Simulation summary

PBEsol ΔSCF on r2SCAN+rVV10 geometries predicts that a surface Mo atom (bonded to O and 10 Mo, and to O of the adsorbate; 1.1 Å below the adsorbate-free surface's top heavy atom) beside intact adsorbed HCOOH on half-monolayer (2×1) phase of O in triply coordinated sites on Mo(110) (θ = 0.89 nm⁻²) (remark: at best metastable, as a reacted form is lower) has a BE(Mo 3d5/2) relative to the Fermi edge with single-line experimental calibration of 228.13 eV and a Mo 3d5/2 CLS relative to the substrate component of 0.24 eV.